the Hg$_{2}$PoTe (331) surface [Cmmm, orthorhombic] was studied in r²SCAN+rVV10, where its surface energy equals 0.2 J/m².
Within r2SCAN, the (01-12) surface of Ti2Al2C3O [P-3m1] is found to have a surface energy of 1.2 J/m².
Within PBEsol, the MnPd$_{4}$Ag (113) surface [P4/mmm, tetragonal] is found to have a surface energy of 1.6 J/m².
the CrWO$_{3}$ (0001) surface [R$\bar{3}$, rhombohedral] was studied in r²SCAN+U, where its surface energy equals 1.9 J/m².
Within r2SCAN, the (311) surface of TaNiSn [F-43m] (no spin) (remark: perhaps lowered by a distortion) is found to have a surface energy of 1.6 J/m².
Within r2SCAN, the (20-23) surface of Ti2InN [P63/mmc] is found to have a surface energy of 1.8 J/m².
Within r2SCAN, the Ir$_{2}$FeAl (211) surface [Fm$\bar{3}$m, cubic] is found to have a surface energy of 2.5 J/m².
Within r²SCAN+rVV10, the PtSbS (100) surface [P2$_{1}$3, cubic] is found to have a surface energy of 0.6 J/m².
Within r2SCAN, the NaAl$_{22}$As$_{13}$Te$_{14}$ (110) surface [F$\bar{4}$3m, cubic] is found to have a surface energy of 0.7 J/m².
The (10$\bar{1}$0) surface plane of tungstic oxide (WO$_{3}$) [P31c, trigonal] was studied in r²SCAN+rVV10, where its surface energy equals 0.7 J/m².
Within r²SCAN+rVV10, the (100) surface of AlSbO4 [P-421m] is found to have a surface energy of 1.7 J/m².
Within r2SCAN, the (112) surface of WP [I41md] is found to have a surface energy of 1.7 J/m².